Computed values

Formula, Case, Functional, Result
gaseous Rh(dmae)2, name: bis(2-dimethylaminoethoxo)rhodium, ωB97X-D3(BJ), Hirshfeld partial charge on rhodium 0.29 e; Hirshfeld charge on each 2-dimethylaminoethoxo ligand -0.14 e; Hirshfeld ρs(Rh) 0.79; Hirshfeld spin population on each 2-dimethylaminoethoxo ligand 0.11
the gas-phase reaction ZrCl3(NiPr2) → ZrHCl3 + iPrN=CMe2, -, PBE0-D3(BJ), modulus of the imaginary harmonic frequency of the transition structure 107 1/cm; transition-state C-H bond length (bond being broken) 2.111 Å; transition-state Zr-N bond length (bond being broken) 2.312 Å; Zr-H distance of the forming bond at the TS 1.875 Å